Computed values

With HSE06 with a spin-orbit shift, we obtain for a bilayer with GeH on top of BiTeBr (remark: unreliable, as it has next to no gap) a calculated band gap of BiTeBr of 1.226 eV and a calculated band gap of GeH of 1.952 eV.

With r2SCAN + spin-orbit coupling, we obtain for V3Mn2Ni (P4/mmm) a MAE density of -0.50 MJ/m³ and a magnetic anisotropy ΔE of -0.048 meV per magnetic atom.